Computed values

Compound & System & Method & Remark & Result \\
\hline
surface step SiI3N(C(CH3)(NCH(CH3)2))(CH(CH3)2)* → SiI3* + iPr-amd* on Ni/Si-terminated NiSi (010) (cell setting b < a < c) & iPr-amd: N,N'-diisopropylacetamidinate & harmonic transition-state theory on optB88-vdW//rev-vdW-DF2 & the same calculation in rev-vdW-DF2 missed its lab check on barriers; the surface itself rearranges; a lower, chelated state may have been missed; a lower path, on which other bonds change too, may exist; only an estimate, as no saddle converged; further bonds break past the saddle & log10 of the forward rate constant in s⁻¹ at 200 °C 5.0; log10 of the forward rate constant in s⁻¹ at 300 °C 6.2; log10 of the forward rate constant in s⁻¹ at 400 °C 7.1 \\
reaction Si3H8* → SiH3SiHSiH3* + H* on Si-terminated PtSi(011) (axes b < a < c) precovered with 5.1 F per nm² & cell cross-section 1.58 nm^2 & harmonic transition-state theory on rev-vdW-DF2 & this method missed its lab check on clean surfaces' barriers; it may split as it lands & log10 of the forward rate constant in s⁻¹ at 200 °C 8.7; log10 of the forward rate constant in s⁻¹ at 300 °C 9.4; log10 of the forward rate constant in s⁻¹ at 400 °C 9.8 \\
AlCl3(a) → AlCl2(a) + Cl(a) on Al-terminated RuAl(100) predosed to a coverage of 13.0 F atoms/nm² & cell cross-section 1.07 nm^2 & harmonic transition-state theory on rev-vdW-DF2 & this method missed its lab check on clean surfaces' barriers; the surface itself rearranges; the layer rearranges into a higher form than its reference, and a lower one may exist; the barrier may be too high, as the path starts above the reactants' lowest state; the saddle has no imaginary mode on a rigid slab; may be too fast, as any rise to the separated fragments isn't counted & log10 of the forward rate constant in s⁻¹ at 200 °C 7.9; log10 of the forward rate constant in s⁻¹ at 300 °C 8.6; log10 of the forward rate constant in s⁻¹ at 400 °C 9.1 \\
reaction Al(iPr-amd)(C2H5)* → Al(C2H5)* + iPr-amd* on Al-terminated Ni2Al3(10-11) & iPr-amd: N,N'-diisopropylacetamidinate & harmonic transition-state theory on optB88-vdW//rev-vdW-DF2 & the same calculation in rev-vdW-DF2 missed its lab check on barriers & log10 of the forward rate constant in s⁻¹ at 200 °C 2.7; log10 of the forward rate constant in s⁻¹ at 300 °C 4.8; log10 of the forward rate constant in s⁻¹ at 400 °C 6.3; log10 of the site-normalized backward rate constant in s⁻¹ at unit coverages, 300 °C 2.4 \\
surface reaction NH3(ads) + F(ads) → NH2(ads) + HF(ads) on Co/Si-terminated CoSi2(110) & - & harmonic transition-state theory on optB88-vdW//rev-vdW-DF2 & the same calculation in rev-vdW-DF2 missed its lab check on barriers & log10 of the forward rate constant in site⁻¹ s⁻¹ at 200 °C and unit coverages -2.2; log10 of the forward rate constant in site⁻¹ s⁻¹ at 300 °C and unit coverages 0.4; log10 of the forward rate constant in site⁻¹ s⁻¹ at 400 °C and unit coverages 2.3; log10 of the site-normalized backward rate constant in s⁻¹ at unit coverages, 300 °C 8.2 \\
reaction CH3CH(CH2)CH3* → CH3C(CH2)CH3* + H* on Al-terminated θ-CuAl2(001) precovered with 2.7 (Cp) per nm² & cell cross-section 1.83 nm^2 & harmonic transition-state theory on optB88-vdW//rev-vdW-DF2 & the same calculation in rev-vdW-DF2 missed its lab check on clean surfaces' barriers; the layer rearranges into a higher form than its reference, and a lower one may exist & log10 of the forward rate constant in s⁻¹ at 200 °C 1.4; log10 of the forward rate constant in s⁻¹ at 300 °C 3.5; log10 of the forward rate constant in s⁻¹ at 400 °C 4.9; log10 of the site-normalized backward rate constant in s⁻¹ at unit coverages, 300 °C 0.0 \\
CH3OH(ads) → CH2OH(ads) + H(ads) on Rh(111) with 1.3 nm⁻² of preadsorbed hexafluoroacetylacetonate & 1.57 nm² cell, hfac: hexafluoroacetylacetonate & harmonic transition-state theory on optB88-vdW//rev-vdW-DF2 & the same calculation in rev-vdW-DF2 missed its lab check on clean surfaces' barriers & log10 of the forward rate constant in s⁻¹ at 200 °C 4.7; log10 of the forward rate constant in s⁻¹ at 300 °C 6.1; log10 of the forward rate constant in s⁻¹ at 400 °C 7.1; log10 of the site-normalized backward rate constant in s⁻¹ at unit coverages, 300 °C 6.7 \\
the reaction RhCl3* → RhCl2* + Cl* on Si-terminated MnP-type RhSi(011) (axes b < a < c) precovered with 7.6 CH3 per nm² & 1.58 nm² cell & harmonic transition-state theory on RPBE//rev-vdW-DF2 & the layer rearranges into a higher form than its reference, and a lower one may exist; the search may have missed a lower arrangement of the layer; may be too fast, as any rise to the separated fragments isn't counted; the reactant is unbound in this method, so this means little & log10 of the forward rate constant in s⁻¹ at 200 °C 11.2; log10 of the forward rate constant in s⁻¹ at 300 °C 11.4; log10 of the forward rate constant in s⁻¹ at 400 °C 11.6 \\
SiHCl(ads) → SiCl(ads) + H(ads) on C54-TiSi2(131) (Si/Ti termination, a < b < c) & - & harmonic transition-state theory on rev-vdW-DF2 & this method missed its lab check on barriers; further bonds break past the saddle & log10 of the forward rate constant in s⁻¹ at 200 °C 9.5; log10 of the forward rate constant in s⁻¹ at 300 °C 10.2; log10 of the forward rate constant in s⁻¹ at 400 °C 10.6; log10 of the site-normalized backward rate constant in s⁻¹ at unit coverages, 300 °C 12.8 \\
dissociation of adsorbed N2H4 into 2 adsorbed NH2 on Mo(321) at a F precoverage of 10.8 nm⁻² & cell cross-section 1.11 nm^2 & harmonic transition-state theory on rev-vdW-DF2 & this method missed its lab check on clean surfaces' barriers; the layer rearranges into a higher form than its reference, and a lower one may exist & log10 of the forward rate constant in s⁻¹ at 200 °C 6.2; log10 of the forward rate constant in s⁻¹ at 300 °C 7.4; log10 of the forward rate constant in s⁻¹ at 400 °C 8.3 \\
the reaction NH* + O* → OH* + N* on Si-terminated HfSi(210) (axes b < c < a) & - & harmonic transition-state theory on RPBE//rev-vdW-DF2 & - & log10 of the forward rate constant in site⁻¹ s⁻¹ at 200 °C and unit coverages -5.5; log10 of the forward rate constant in site⁻¹ s⁻¹ at 300 °C and unit coverages -2.2; log10 of the forward rate constant in site⁻¹ s⁻¹ at 400 °C and unit coverages 0.0; log10 of the site-normalized backward rate constant in s⁻¹ at unit coverages, 300 °C 3.7 \\
reaction Mo((CH3)3CN)2(N(CH3)2)2* → Mo((CH3)3CN)(N(CH3)2)2* + (CH3)3CN* on Si-terminated tetragonal MoSi2(112) precovered with 19.4 Mo per nm² & cell cross-section 1.65 nm^2 & harmonic transition-state theory on r²SCAN+rVV10//rev-vdW-DF2 & the same calculation in rev-vdW-DF2 missed its lab check on clean surfaces' barriers; an adsorbed state may be short-lived; only an estimate, as no saddle converged; may be too fast, as any rise to the separated fragments isn't counted & log10 of the forward rate constant in s⁻¹ at 200 °C 10.0; log10 of the forward rate constant in s⁻¹ at 300 °C 10.8; log10 of the forward rate constant in s⁻¹ at 400 °C 11.3 \\
transfer of one chlorine atom from NiCl2* to the surface, leaving NiCl*, on H-modified NiAl(110) (Al/Ni-terminated, 12.8 preadsorbed H/nm²) & cell cross-section 0.94 nm^2 & harmonic transition-state theory on RPBE//rev-vdW-DF2 & the layer rearranges into a higher form than its reference, and a lower one may exist; the barrier may be too high, as the path starts above the reactants' lowest state; the saddle has no imaginary mode on a rigid slab & log10 of the forward rate constant in s⁻¹ at 200 °C 8.8; log10 of the forward rate constant in s⁻¹ at 300 °C 9.5; log10 of the forward rate constant in s⁻¹ at 400 °C 10.0 \\
the reaction Ni(CH2CHCH2)(Cp)* → Ni(cyclo[CCHCHCHCH])(CH2CHCH2)* + H* on Si-terminated NiSi2(111) precovered with 5.2 CH3 per nm² & 1.15 nm² cell & harmonic transition-state theory on rev-vdW-DF2 & this method missed its lab check on clean surfaces' barriers; only an estimate, as no saddle converged; may be too fast, as any rise to the separated fragments isn't counted & log10 of the forward rate constant in s⁻¹ at 200 °C 6.1; log10 of the forward rate constant in s⁻¹ at 300 °C 7.4; log10 of the forward rate constant in s⁻¹ at 400 °C 8.4; log10 of the reactive uptake coefficient at 300 °C, excluding site blocking by the layer -5.9 \\
reaction Al(CH3CH(CH2)CH3)2(N(CH3)2)* → Al(CH3CH(CH2)CH3)(N(CH3)2)* + CH3CH(CH2)CH3* on Al-terminated D023-ZrAl3(110) & - & harmonic transition-state theory on r²SCAN+rVV10//rev-vdW-DF2 & the same calculation in rev-vdW-DF2 missed its lab check on barriers; no saddle was found on the path & log10 of the forward rate constant in s⁻¹ at 200 °C 11.9; log10 of the forward rate constant in s⁻¹ at 300 °C 12.1; log10 of the forward rate constant in s⁻¹ at 400 °C 12.2; log10 of the site-normalized backward rate constant in s⁻¹ at unit coverages, 300 °C 7.6; reactive sticking coefficient at 300 °C (log10) 0.0 \\
CH3OH(ad) → CH3O(ad) + H(ad) on EtCp/Ir(111) (EtCp precoverage 1.9 × 10¹⁴ cm⁻²) & cell cross-section 1.61 nm^2 & harmonic transition-state theory on optB88-vdW//rev-vdW-DF2 & the same calculation in rev-vdW-DF2 missed its lab check on clean surfaces' barriers & log10 of the forward rate constant in s⁻¹ at 200 °C 5.9; log10 of the forward rate constant in s⁻¹ at 300 °C 6.9; log10 of the forward rate constant in s⁻¹ at 400 °C 7.5; log10 of the site-normalized backward rate constant in s⁻¹ at unit coverages, 300 °C 9.1 \\
the reaction Ti(CH3)Cl3* → Ti(CH2)Cl3* + H* on Al-terminated Al3Ti(110) precovered with 10.0 Cl per nm² & 1.4 nm² cell & harmonic transition-state theory on r²SCAN+rVV10//rev-vdW-DF2 & the same calculation in rev-vdW-DF2 missed its lab check on clean surfaces' barriers; the surface itself rearranges; an adsorbed state may be short-lived; the layer has a lower arrangement that the search missed; the layer rearranges into a higher form than its reference, and a lower one may exist; may include a further rebuilding of the surface; a lower path may have been missed; may be too fast, as any rise to the separated fragments isn't counted & log10 of the forward rate constant in s⁻¹ at 200 °C -12.3; log10 of the forward rate constant in s⁻¹ at 300 °C -8.2; log10 of the forward rate constant in s⁻¹ at 400 °C -5.3 \\
reaction AlH3(N(CH3)3)* → AlH2(N(CH3)3)* + H* on Al/Cu-terminated η2-CuAl(001) (axes b < c < a) & - & harmonic transition-state theory on RPBE//rev-vdW-DF2 & - & log10 of the forward rate constant in s⁻¹ at 200 °C 6.9; log10 of the forward rate constant in s⁻¹ at 300 °C 8.0; log10 of the forward rate constant in s⁻¹ at 400 °C 8.8; log10 of the site-normalized backward rate constant in s⁻¹ at unit coverages, 300 °C 9.4; reactive sticking coefficient at 300 °C (log10) -0.1 \\
reaction Al(EtCp)(CH3)2* → Al(CH3)2* + (EtCp)* on Al/Ir-terminated IrAl(110) & - & harmonic transition-state theory on r²SCAN+rVV10//rev-vdW-DF2 & the same calculation in rev-vdW-DF2 missed its lab check on barriers; an adsorbate's ring lies on the surface, and has nearly left its metal & log10 of the forward rate constant in s⁻¹ at 200 °C 5.3; log10 of the forward rate constant in s⁻¹ at 300 °C 6.8; log10 of the forward rate constant in s⁻¹ at 400 °C 7.8 \\
the reaction cyclo[C(CHO)CHCHCHCH]* → cyclo[C(CO)CHCHCHCH]* + H* on Pt(111) & - & harmonic transition-state theory on RPBE//rev-vdW-DF2 & - & log10 of the forward rate constant in s⁻¹ at 200 °C 10.6; log10 of the forward rate constant in s⁻¹ at 300 °C 11.2; log10 of the forward rate constant in s⁻¹ at 400 °C 11.6; log10 of the site-normalized backward rate constant in s⁻¹ at unit coverages, 300 °C 3.9 \\
the reaction CF4* → CF3* + F* on Co(0001) & - & harmonic transition-state theory on optB88-vdW//rev-vdW-DF2 & the same calculation in rev-vdW-DF2 missed its lab check on barriers & log10 of the forward rate constant in s⁻¹ at 200 °C -1.8; log10 of the forward rate constant in s⁻¹ at 300 °C 0.9; log10 of the forward rate constant in s⁻¹ at 400 °C 2.7; log10 of the site-normalized backward rate constant in s⁻¹ at unit coverages, 300 °C -4.2; reactive sticking coefficient at 300 °C (log10) -12.1 \\
SiCl2CH3(ads) → CH3(ads) + SiCl2(ads) on W(110) & - & harmonic transition-state theory on r²SCAN+rVV10//rev-vdW-DF2 & the same calculation in rev-vdW-DF2 missed its lab check on barriers; only an estimate, as no saddle converged; further bonds break past the saddle & log10 of the forward rate constant in s⁻¹ at 200 °C 2.3; log10 of the forward rate constant in s⁻¹ at 300 °C 4.2; log10 of the forward rate constant in s⁻¹ at 400 °C 5.5; log10 of the site-normalized backward rate constant in s⁻¹ at unit coverages, 300 °C 2.3 \\
the reaction CH2CHCHO* → CH2CHCO* + H* on Ni(111) & - & harmonic transition-state theory on rev-vdW-DF2 & this method missed its lab check on barriers & log10 of the forward rate constant in s⁻¹ at 200 °C 9.4; log10 of the forward rate constant in s⁻¹ at 300 °C 10.1; log10 of the forward rate constant in s⁻¹ at 400 °C 10.6; log10 of the site-normalized backward rate constant in s⁻¹ at unit coverages, 300 °C 8.5; reactive sticking coefficient at 300 °C (log10) 0.0 \\
elementary step Ir(CH2CHCH2)* → CH2CHCH2* + Ir* on an Si-terminated IrSi(011) slab (lattice setting b < a < c) carrying 15.3 preadsorbed Si per nm² & cell cross-section 1.57 nm^2 & harmonic transition-state theory on optB88-vdW//rev-vdW-DF2 & the same calculation in rev-vdW-DF2 missed its lab check on clean surfaces' barriers; the surface itself rearranges; an adsorbed state may be short-lived; the layer is metastable; no saddle was found on the path & log10 of the forward rate constant in s⁻¹ at 200 °C 9.3; log10 of the forward rate constant in s⁻¹ at 300 °C 10.3; log10 of the forward rate constant in s⁻¹ at 400 °C 11.0; log10 of the site-normalized backward rate constant in s⁻¹ at unit coverages, 300 °C 12.5 \\